Simulation summary

## 4H-SiC (P63mc), Zn on Si's site, 4H polytype, charge +1, spin 3/2, on the hexagonal site of Si, about C3v symmetry, nucleus: Si with 4 C at 1.87 to 1.89 Å, 1.87 Å from the atom with the most spin, mean of 6 alike
DFT-HSE06 results
remark: the isotropic part lacks core polarization
weakest principal silicon-29 hyperfine coupling: 7.25 MHz
²⁹Si principal hyperfine coupling constant (intermediate in magnitude): 8.85 MHz
largest-magnitude principal value of the ²⁹Si hyperfine tensor: 9.14 MHz

## bare Mo(110), reaction Mo(cht)(CO)3 → Mo(cht)(CO)2* + CO* (Mo(cht)(CO)3 = tricarbonyl(cycloheptatriene)molybdenum) at a full inhibitor layer of aniline (bound by aniline → C6H6N* + ½ H2; 2.6 per nm²), less one molecule per cell,, 1.54 nm² cell
rev-vdW-DF2//r2SCAN+rVV10 results
remark: not checked against measurements
ΔEr for forming the adsorbed products from the non-interacting reactants: -3.68 eV